Computed values

| Compound | System | Functional | Remark | Fermi level, counted upwards from the conduction band minimum, at which the ion takes two electrons and parts into a neutral O vacancy and a distant ion (charge +1) [eV] |
|---|---|---|---|---|
| substitutional fluorine impurity (F_O) in amorphous InGaZnO4 prepared by melt quenching at 270 K/ps | O site, d(O–Zn) = 1.89, 1.95, 2.10 Å and d(O–In) = 2.17 Å in the defect-free cell | DD-PBE0 | a learned potential made the glass; not checked against measurements; one site in one model | 0.03 |